compound	space group	case	method	remark	result
Bi2Sb2SSeTe4	Cm	-	rVV10	-	calculated smallest direct gap 0.256 eV
CsRbY2Se4 (cesium rubidium yttrium selenide)	P-6m2, #187	-	DFT-PBEsol	-	elastic constant C13 22.75 GPa; elastic constant C33 72.75 GPa; elastic constant C44 23.75 GPa; Poisson's ratio (Hill average) 0.250; longitudinal speed of sound in a polycrystal 3.785 km/s; transverse speed of sound in a polycrystal 2.185 km/s
MgPb3S2Se2	R3m, #160	-	DFT-PBEsol	without LO-TO splitting	highest zone-center phonon 258 cm⁻¹
L12 Pt3Pb	-	-	HISS	-	lowest optical phonon at the zone centre (negative if imaginary) 88.04 cm⁻¹
HfZrSe2Te2	C2/m, #12	biaxially strained by -1.6% in the (100) plane	rVV10	without LO-TO splitting	highest zone-center phonon 221 cm⁻¹
A15 Ta3Sn	-	-0.5% [111] uniaxial strain	DFT-HSE06	doubtful: the k-mesh, or the interpolation on it, may be too coarse	density of states within about 0.2 eV of the Fermi level 0.822 states/eV per atom
intermetallic Mo2RhIr	Pmmm, #47	-	PBEsol+DMFT	-	largest lasting moment of a d shell in the paramagnet 0.096 μB; largest instantaneous moment of a d shell 1.763 μB; mass enhancement of the quasiparticles 1.105
Zr2N	I41/amd	+3% biaxial strain in the (001) plane	DFT-PBEsol	without LO-TO splitting	highest zone-center phonon 562 cm⁻¹
RhAsS	P213	-	DFT-r2SCAN	-	volume 16 Å³ per atom
MoAlSi (molybdenum aluminum silicide)	Fdd2, #43	-	DFT-PBEsol	-	phonon-limited resistivity at 300 K 31 μΩ cm
Heusler Co2FeSi	-	-1.2% [001] uniaxial strain	DFT-PBEsol	-	volume 11 Å³ per atom
MgCdZn2S4 (magnesium cadmium zinc sulfide)	I-42m, #121	-1.5% [110] uniaxial strain	rMS-RPBEl	-	volume 22 Å³ per atom